First-principles data

Cr3HfTi2N6 (P3m1), V_N^{0} (site 5 of 6), 48-atom cell by PBEsol -> electronic density of states near the Fermi level (within about 0.4 eV) 0.471 states/eV per atom, degree of spin polarisation around E_F 17.91 %, cell spin magnetic moment 24.68 Bohr magnetons, largest single-site spin moment (m_max) 2.126 Bohr magnetons
Tl2HfCl4I2 (C2/m) by r2SCAN -> elastic-constant Debye temperature T_D 99.41 K
Ca2BN2Cl (Pnma), (001) facet, 13.4 Å film by PBEsol -> IP 2.93 eV
ordered Sn0.125Ge0.875 (C2/m), V_Ge^{0} (site 2 of 5), 32-atom cell, Ge-rich by PET-OMat-S (machine-learned potential) -> ΔE_f 1.80 eV
AlVO4 (P2/c), Mg_Al, 1 in 4 by mTASK -> cell spin magnetic moment 1 Bohr magnetons, largest single-site spin moment (m_max) 0.460 Bohr magnetons
Pt6PdAl (P4/mmm), Pt_Al^{0}, 32-atom cell by HSE06 -> electronic density of states near the Fermi level (within about 0.4 eV) 0.773 states/eV per atom
InGa2S4 (Pm) by BEEF-vdW -> cell volume per atom 22.1 Å³ per atom
ordered MnAs0.5Sb0.5 (P-6m2), (11-20) facet, 3.7 Å film by PBEsol (remark: doubtful) -> degree of spin polarisation around E_F -25.33 %
InAlBP3 (Pmn21), Sn_In, 1 in 4 by r2SCAN -> computed maximum bandgap in the neighbourhood of the Fermi energy 0.376 eV, computed gap between the highest occupied and lowest unoccupied levels 0.000 eV
USbTe (P4/nmm), V_U^{0}, 24-atom cell by optPBE-vdW -> electronic density of states near the Fermi level (within about 0.4 eV) 1.704 states/eV per atom, degree of spin polarisation around E_F 81.07 %, largest single-site spin moment (m_max) 2.222 Bohr magnetons
ordered GaSe0.5S0.5 (P2/m), 2D sheet, 1 layer by HSE06+D3(BJ) -> computed band gap 3.04 eV
ScPd14Ag (P4/mmm), V_Pd^{0} (site 4 of 5), 32-atom cell, from the pure elements by LDA (remark: doubtful: it includes the strain energy of another functional's geometry) -> ΔE_f 1.81 eV